DFT results

Within harmonic transition-state theory on rev-vdW-DF2, the surface reaction CH₃CH₂I_ads → CH₃CHI_ads + H_ads on Mo(110) with 4.5 × 10¹⁴ cm⁻² of preadsorbed N(CH₃)₂ (surface cell area 1.12 nm²) (remark: this method missed its lab check on clean surfaces' barriers; the layer rearranges into a higher form than its reference, and a lower one may exist; may be too fast, as any rise to the separated fragments isn't counted; a reactant or product has no intact minimum; further bonds break past the saddle) is found to have a log10 of the reaction probability per collision from the gas (300 °C, if the layer doesn't block it) of -14.8.